{"compound": "ZrTi2AgN", "space_group": "P4/mmm", "method": "HSE", "frequency of the lowest Γ-point optical mode (negative values denote imaginary frequencies) [cm-1]": 119.4}
{"compound": "PbGe8Si3", "space_group": "P3m1", "system": "sheared by +0.75% between the [1-100] and [11-20] axes", "method": "r²SCAN", "frequency of the lowest Γ-point optical mode (negative values denote imaginary frequencies) [cm-1]": 33.61}
{"compound": "CrB-type NiB", "system": "uniaxial [010] strain of -4.5%, laterally clamped", "method": "GGA-PBEsol", "frequency of the lowest Γ-point optical mode (negative values denote imaginary frequencies) [cm-1]": 234.5}
{"compound": "Zn6S3Se2Te", "space_group": "P3m1", "system": "biaxially strained by -0.75% in the (0001) plane", "method": "r²SCAN", "frequency of the lowest Γ-point optical mode (negative values denote imaginary frequencies) [cm-1]": 32.30}
{"compound": "In2CuAsTe2", "space_group": "I-4m2", "method": "r²SCAN", "frequency of the lowest Γ-point optical mode (negative values denote imaginary frequencies) [cm-1]": 44.03, "direction-averaged lattice contribution to the thermal conductivity at 300 K [W m-1 K-1]": 8.785, "phonon thermal conductivity perpendicular to the c-axis at 300 K [W m-1 K-1]": 9.792, "Tr(κL)/3 at 300 K with zero isotopic mass variance [W m-1 K-1]": 8.887}
{"compound": "La4C3", "space_group": "I-43d", "method": "r²SCAN", "frequency of the lowest Γ-point optical mode (negative values denote imaginary frequencies) [cm-1]": -66.61}
{"compound": "W2Nb3", "space_group": "I4/mmm", "method": "r²SCAN", "frequency of the lowest Γ-point optical mode (negative values denote imaginary frequencies) [cm-1]": 84.37}
{"compound": "La3Al2", "space_group": "Immm", "system": "on the lattice of La3In2", "method": "GGA-PBEsol", "frequency of the lowest Γ-point optical mode (negative values denote imaginary frequencies) [cm-1]": -29.99}
{"compound": "NiCuBa2Ge6", "space_group": "Amm2", "system": "at 2 gigapascals", "method": "r²SCAN", "frequency of the lowest Γ-point optical mode (negative values denote imaginary frequencies) [cm-1]": 82.70}
{"compound": "TaSe2H", "space_group": "R3m", "system": "on the lattice of TaS2H", "method": "r²SCAN+D3(BJ)", "frequency of the lowest Γ-point optical mode (negative values denote imaginary frequencies) [cm-1]": 168.8}
{"compound": "AuTi2C", "space_group": "R3m", "method": "GGA-PBEsol", "frequency of the lowest Γ-point optical mode (negative values denote imaginary frequencies) [cm-1]": 68.94, "ab-plane electron-phonon resistivity at 300 K [μΩ cm]": 65.02, "phonon-limited resistivity along the c axis at 300 K [μΩ cm]": 134.8, "e-ph coupling constant": 0.837, "electron mean free path (EMFP) at 300 K [nm]": 1.903}
{"compound": "BaWAs3", "space_group": "C2/m", "system": "at 1.5 GPa", "method": "PET-OMAD-S (machine-learned potential)", "frequency of the lowest Γ-point optical mode (negative values denote imaginary frequencies) [cm-1]": 57.49}
{"compound": "AgCu", "space_group": "P-6m2", "method": "SevenNet-0 (machine-learned potential)", "frequency of the lowest Γ-point optical mode (negative values denote imaginary frequencies) [cm-1]": 79.11}
{"compound": "SnZrSc", "space_group": "I4mm", "method": "GGA-PBEsol", "frequency of the lowest Γ-point optical mode (negative values denote imaginary frequencies) [cm-1]": 158.0}
{"compound": "GaInSc2O6", "space_group": "P-3m1", "system": "uniaxially strained by -2% along [0001]", "method": "MACE-MPA-0 (machine-learned potential)", "frequency of the lowest Γ-point optical mode (negative values denote imaginary frequencies) [cm-1]": 21.16}
{"compound": "MnCrNb2", "space_group": "Fm-3m", "system": "uniaxially strained by +2% along [001]", "method": "PET-OMat-S (machine-learned potential)", "frequency of the lowest Γ-point optical mode (negative values denote imaginary frequencies) [cm-1]": 211.0}